crystal	space group	system	functional	remark	result
clean Mo(110)	-	reaction Mo(NtBu)2(NMe2)2 → Mo(NtBu)(NMe2)2* + NtBu* (Mo(NtBu)2(NMe2)2 = bis(tert-butylimido)bis(dimethylamido)molybdenum) at a full inhibitor layer of butanal (bound by butanal → C4H7O* + ½ H2; 5.9 per nm²), less one molecule per cell,, 1.54 nm² cell, gas at 10 Pa	transition-state theory on optB88-vdW//r2SCAN+rVV10	not checked against measurements; a structure isn't fully relaxed; a surface atom is drawn up, over an unknown barrier; from a constrained structure, not a true saddle; its electronic state is in doubt; with estimated vibrations	log10(k/s⁻¹) from the adsorbed state at 250 °C -52.4
the gas-phase dissociative electron attachment e⁻ + SbFCl → SbCl + F⁻	-	-	ωB97M-V//ωB97X-D3(BJ)	not checked against measurements	thermodynamic threshold energy at 0 K 1.02 eV
HfZrO4 (HZO)	P-1	Cr-on-Zr substitution, an ordered alloy, with the pure elements as reservoirs	r2SCAN with HSE06 band edges	not checked against measurements	energy of defect formation with the Fermi level at the gap centre 5.28 eV; favoured charge state with the Fermi energy at the middle of the band gap -1 e
Sr-doped antipolar orthorhombic Pbca ZrO2 with 3.12% Sr on the cation sites and 1.56% charge-compensating O vacancies on the O sites	-	clamped to the polar phase's (111) plane at +2% biaxial strain, in its own lowest orientation, one quasi-random Zr31SrO63 cell	PBEsol	not checked against measurements	computed energy band gap (counting any defect levels) 3.63 eV